Computed values

HoYN2 (R-3m) by DFT-r2SCAN → mean Bader effective charge QB of Ho 1.90 e, mean Bader effective charge QB of Y 1.96 e, mean Bader effective charge QB of N -1.93 e
Au2Ga13 (P-1) by DFT-r2SCAN → mean Bader effective charge QB of Au -1.01 e, mean Bader effective charge QB of Ga 0.15 e
Y6Ni2Au (Immm) by DFT-r2SCAN → mean Bader effective charge QB of Y 1.12 e, mean Bader effective charge QB of Ni -1.97 e, mean Bader effective charge QB of Au -2.76 e
Ca2Mn2Ni15 (R-3m) by DFT-r2SCAN → mean Bader effective charge QB of Ca 1.36 e, mean Bader effective charge QB of Mn 0.65 e, mean Bader effective charge QB of Ni -0.27 e
Zr2TiNi4Sb4 (Pm) by DFT-r2SCAN → mean Bader effective charge QB of Zr 1.56 e, mean Bader effective charge QB of Ti 1.26 e, mean Bader effective charge QB of Ni -0.57 e, mean Bader effective charge QB of Sb -0.53 e
C24H16N8O12 (P-1) by r²SCAN+rVV10 → mean Bader effective charge QB of C 0.32 e, mean Bader effective charge QB of H 0.20 e, mean Bader effective charge QB of O -0.73 e, mean Bader effective charge QB of N -0.26 e
CaGa2Se2S2 (Cccm) by DFT-r2SCAN → mean Bader effective charge QB of Ca 1.57 e, mean Bader effective charge QB of Ga 1.20 e, mean Bader effective charge QB of Se -0.95 e, mean Bader effective charge QB of S -1.04 e
Ni3SiP (Pmc21) by DFT-r2SCAN → mean Bader effective charge QB of Ni -0.13 e, mean Bader effective charge QB of Si 0.55 e, mean Bader effective charge QB of P -0.16 e
YRuBN (P4/nmm) by DFT-r2SCAN → mean Bader effective charge QB of Y 1.96 e, mean Bader effective charge QB of Ru -0.32 e, mean Bader effective charge QB of B 0.48 e, mean Bader effective charge QB of N -2.13 e
EuDyCuS3 (Pnma) by DFT-r2SCAN → mean Bader effective charge QB of Eu 1.52 e, mean Bader effective charge QB of Dy 1.91 e, mean Bader effective charge QB of Cu 0.39 e, mean Bader effective charge QB of S -1.27 e
Cd3In (Pm-3m) by DFT-r2SCAN → mean Bader effective charge QB of Cd 0.00 e, mean Bader effective charge QB of In 0.00 e
V2Rh2Au (P4/mbm) by DFT-r2SCAN → mean Bader effective charge QB of V 1.20 e, mean Bader effective charge QB of Rh -0.93 e, mean Bader effective charge QB of Au -0.54 e